Ge/ZnSeTe (6.25% Te) interface (substrate: Ge(110))
functional: HSE06 + SOC
remark: this method failed a lab check: barrier for electrons
conduction band offset Ec(ZnSe0.9375Te0.0625) − Ec(Ge): 0.0757 eV

AlN/AlGaN (25% Al) interface (substrate: GaN(0001))
functional: HSE06 + SOC
conduction band offset Ec(Al0.25Ga0.75N) − Ec(AlN): -1.09 eV
calculated Eg(AlN): 5.08 eV
calculated Eg(Al0.25Ga0.75N): 3.68 eV

ZnO/MgZnO (37.5% Mg) interface (substrate: GaN(0001))
functional: HSE06 + SOC
conduction band offset Ec(Mg0.375Zn0.625O) − Ec(ZnO): 0.500 eV
calculated Eg(ZnO): 2.46 eV
calculated Eg(Mg0.375Zn0.625O): 3.33 eV

InAsP (75% P)/In0.6875Al0.1875Ga0.125As0.0625P0.9375 interface (substrate: InAs0.25P0.75(001))
functional: HSE06 + SOC
conduction band offset Ec(In0.6875Al0.1875Ga0.125As0.0625P0.9375) − Ec(InAs0.25P0.75): 0.334 eV
valence band offset Ev(InAs0.25P0.75) − Ev(In0.6875Al0.1875Ga0.125As0.0625P0.9375): 0.0616 eV
calculated Eg(InAs0.25P0.75): 1.08 eV
calculated Eg(In0.6875Al0.1875Ga0.125As0.0625P0.9375): 1.48 eV